Computed values

GeSi3 (P-4m2), substitutional vanadium impurity at the germanium site, an ordered alloy; DD-RSH-CAM (remark: this charge state isn't settled); distance from the V atom to its nearest neighbour, Si (charge +1) 2.50 Å; displacement of the V atom from the lattice site (charge +1) 0.15 Å; distance from the V atom to its nearest neighbour, Si (charge -1) 2.45 Å; displacement of the V atom from the lattice site (charge -1) 0.04 Å